formula; space group; case; theory; remark; result
TeMoSe6; No. 123; -; PET-MAD-S 1.6 (machine-learned potential); -; lowest optical phonon at the zone centre (negative if imaginary) -155.0 cm⁻¹
Sn2HfTiO6; No. 107; -; MACE-MPA-0 (machine-learned potential); -; lowest optical phonon at the zone centre (negative if imaginary) -57.33 cm⁻¹
cubic BaZrO3; Pm-3m; at 4 GPa; PBEsol; doubtful; lowest optical phonon at the zone centre (negative if imaginary) 98.57 cm⁻¹
InGaS2; No. 187; -; optB86b-vdW; -; lowest optical phonon at the zone centre (negative if imaginary) 26.24 cm⁻¹
LiCrF4; No. 141; -; MACE-MPA-0 (machine-learned potential); -; lowest optical phonon at the zone centre (negative if imaginary) -203.5 cm⁻¹
CaCd2As2; P-3m1; -0.5% biaxial strain in the (0001) plane; SevenNet-0 (machine-learned potential); -; lowest optical phonon at the zone centre (negative if imaginary) 57.28 cm⁻¹
CoFePd3Ni3; P-4m2; -; SevenNet-l3i5 (machine-learned potential); -; lowest optical phonon at the zone centre (negative if imaginary) 77.45 cm⁻¹
MoRu; No. 187; at 2.5 gigapascals; PBEsol; -; lowest optical phonon at the zone centre (negative if imaginary) 136.6 cm⁻¹
TaNbSe8; No. 89; -; MACE-MPA-0 (machine-learned potential); -; lowest optical phonon at the zone centre (negative if imaginary) 82.31 cm⁻¹
CdZnTe2; No. 115; -; PBE; -; lowest optical phonon at the zone centre (negative if imaginary) 42.54 cm⁻¹
YNi3; No. 221; -; PBEsol; -; lowest optical phonon at the zone centre (negative if imaginary) 113.0 cm⁻¹
Pb2HfTiO6; No. 225; -; PBE+U; -; lowest optical phonon at the zone centre (negative if imaginary) -118.3 cm⁻¹
In2Se; No. 139; -; PBE+D3(BJ); -; lowest optical phonon at the zone centre (negative if imaginary) 70.83 cm⁻¹
OsPb; P213; -; PET-MAD-S 1.6 (machine-learned potential); -; lowest optical phonon at the zone centre (negative if imaginary) 54.65 cm⁻¹
Zn2SSe; No. 31; under biaxial strain of +1.6% in the (010) plane, other dimensions fixed; PBEsol; -; lowest optical phonon at the zone centre (negative if imaginary) 58.35 cm⁻¹
HfSiC2; R3m; +2.25% biaxial strain in the (0001) plane, other dimensions held; PBE; -; "lowest optical phonon at the zone centre (negative if imaginary) 141.0 cm⁻¹; mean electronic relative permittivity 11.53; long-wavelength refractive index (mean over directions) 3.395"
Ga5InAs6; No. 156; -; GFN1-xTB (tight binding); -; lowest optical phonon at the zone centre (negative if imaginary) 22.28 cm⁻¹
Cs2Sr2Cl3I3; No. 115; -; PBE; -; "lowest optical phonon at the zone centre (negative if imaginary) -25.18 cm⁻¹; mean electronic relative permittivity 2.806; long-wavelength refractive index (mean over directions) 1.675; birefringence (extraordinary less ordinary index) 0.003"
Bi2SSeTe; No. 160; -; PET-MAD-S 1.6+D3(BJ) (machine-learned potential); -; lowest optical phonon at the zone centre (negative if imaginary) 38.19 cm⁻¹
Cu2GaAlO4; No. 164; -; r2SCAN; -; lowest optical phonon at the zone centre (negative if imaginary) 63.27 cm⁻¹
SiC2; No. 164; +0.5% (0001) biaxial strain; Tersoff (force field); -; lowest optical phonon at the zone centre (negative if imaginary) 267.3 cm⁻¹
SnSi4Ge5; No. 160; -; MACE-MPA-0 (machine-learned potential); -; lowest optical phonon at the zone centre (negative if imaginary) 44.14 cm⁻¹
Sc4YAlN6; C2; -; PET-OMAD-S (machine-learned potential); -; lowest optical phonon at the zone centre (negative if imaginary) 135.1 cm⁻¹
TlGaZr2O6; No. 38; -; SevenNet-0 (machine-learned potential); -; lowest optical phonon at the zone centre (negative if imaginary) -42.39 cm⁻¹